DFT results

compound & space group & theory & remark & E_f [eV atom⁻¹] \\
\hline
SrZn2 & P63/mmc, #194 & r2SCAN+D3(BJ) & - & -0.2 \\
Mg2ZnAl3Sb3Te3 & Cm, #8 & PET-OMat-S+D3(BJ) (machine-learned potential) & - & -0.3 \\
Co3PdFe & Cmcm, #63 & PBEsol & - & 0.1 \\
La4Ag3Au & Pm, #6 & PBEsol & - & -0.4 \\
CrFe2Rh3 & Cmmm, #65 & PBEsol & doubtful & 0.0 \\
Zn2In3 & P4/mbm, #127 & HSE06 & doubtful: it includes the strain energy of another functional's geometry & 0.1 \\
K2TaNbO6 & Fm-3m, #225 & MS2 & doubtful: it includes the strain energy of another functional's geometry & -2.6 \\
Ti2Co2NiSi4 & P-3m1, #164 & HSE06 & - & -0.5 \\